DFT results

compound	space group	case	theory	remark	result
yttrium tantalum niobium oxide Y$_2$TaNbO$_8$	C2	-	SevenNet-l3i5 (machine-learned potential)	-	lowest zone-centre optic mode frequency (negative when imaginary) 111.2 cm⁻¹
PbSi$_4$C$_7$	P$\bar{6}$	-	GFN1-xTB (tight binding)	-	cell volume per atom 14.6 Å³ per atom
W$_3$Ni$_2$Al$_4$ intermetallic	C222	at 2.5 GPa	DFT (PBEsol)	-	lattice parameter a 4.693 Å; lattice parameter b 8.019 Å; c 6.644 Å; ρ 10.32 g/cc; avg. NN distance r$_{NN}$ 2.522 Å; minimum distance from W to its nearest neighbors 2.492 Å
In$_2$GeSiO$_7$	Cm	-	SCAN	-	calculated VBM–CBM gap 2.74 eV
ordered GaP$_{0.25}$As$_{0.75}$	Pc	+1% biaxial strain in the (010) plane	PW91	doubtful: the gap is so narrow that the bands may be inverted	direction-averaged hole mass m$_h$ (harmonic mean) 0.048 mₑ
ZrGeO4	P-4m2	-	LAK	-	average electron effective mass 0.31 mₑ
Ba$_2$SnGeS$_4$	-	2D sheet	DFT (LDA)	doubtful	electron affinity (EA) 2.51 eV
magnesium tin oxide MgSnO$_2$	Pmm2	-	rev-vdW-DF2	-	calculated minimum direct energy gap 1.445 eV
WGeSi	Cm	-0.8% uniaxial strain along [001]	DFT (PBEsol)	-	density of states N(E) averaged over approximately E$_F$ ± 0.4 eV 0.195 states/eV per atom; E$_{strain}$ 1.150 meV atom⁻¹; uniaxial stress (+ tensile, − compressive) -3.251 GPa
Ga2SeTe2	-	sheet	DFT (r2SCAN)	-	work function φ 5.30 eV
strontium hafnium tin oxide Sr$_3$Hf$_2$SnO$_9$	P$\bar{3}$m1	-	DFT (PBEsol)	-	cell volume per atom 13.6 Å³ per atom
TiNb intermetallic	Pmmn	-	DFT (PBEsol)	doubtful	average Fermi velocity 3.138 10⁵ m/s